## Ag7Ni3 in C2/m
DFT-r2SCAN results
ρ: 10.13 g cm⁻³
average nearest-neighbor distance ⟨dNN⟩: 2.645 Å
lattice parameter a: 9.493 Å
cell length b: 2.834 Å
cell parameter along the c axis: 11.46 Å
β (conventional cell): 98.19 degrees

## Ga3Y in Pm-3m, #221, -1% biaxial strain in the (001) plane
DFT-PBEsol results
lowest zone-center optical phonon frequency (negative if imaginary): 89.25 cm-1

## SnF4 in C2/c, #15
DFT-r2SCAN results
computed VBM–CBM gap: 4.01 eV

## UN2O4Br4 in P-1, #2
DD-r2SCANH results
computed VBM–CBM gap: 3.03 eV

## ordered Zn0.6Hg0.4S0.8Te0.2 in Imm2, #44
DFT-HSE06 results
ρ: 5.936 g cm⁻³
average nearest-neighbor distance ⟨dNN⟩: 2.441 Å
lattice parameter a: 4.051 Å
cell length b: 4.080 Å
cell parameter along the c axis: 28.88 Å
average nearest-neighbor distance at the 4-coordinate Zn site: 2.422 Å

## Ba3Sr5Mg in Imm2, +0.75% biaxial strain in the (010) plane
PET-OMat-S (machine-learned potential) results
strain-induced change in total energy: 0.328 meV/atom
mean in-plane normal stress in the tension-positive convention: 0.138 GPa

## BiCdSeS in R3m, #160
TPSS results
computed VBM–CBM gap: 0.00 eV

## AlZn3Pd4 in I4/mmm, #139
DFT-PBEsol results
lowest zone-center optical phonon frequency (negative if imaginary): 87.37 cm-1

## chalcopyrite ZnSiP2 in I-42d, #122, +0.8% biaxial strain in the (001) plane
DFT-PBEsol results
me*: 0.35 mₑ
observed: unstrained ZnSiP2 (I-42d): electron mass 0.11 m_e

## Zn2WHf5 in I4/mmm, #139
DFT-HSE06 results
computed VBM–CBM gap: 0.00 eV

## Al6AgNiPt2 in P3m1, #156
MACE-MPA-0 (machine-learned potential) results
enthalpy of formation: -0.63 eV per atom

## SnCa2O4 in Pbam, #55, +3% biaxial strain in the (010) plane
DFT-HSE06 results
computed minimum direct band gap: 4.294 eV
strain-induced change in total energy: 15.04 meV/atom
mean in-plane normal stress in the tension-positive convention: 6.023 GPa
observed: unstrained SnCa2O4 (Pbam): band gap 5.05 eV